First-principles data

When PtNiGeSi [Pmn2$_{1}$, No. 31] is calculated with CHGNet 0.3.0 (machine-learned potential), the average volume per atom is 14.6 Å^3/atom.
We ran DFT (LDA) on ordered Ta$_{0.5}$Nb$_{0.5}$P [P3m1, No. 156] and found that its average volume per atom is 18.5 Å^3/atom.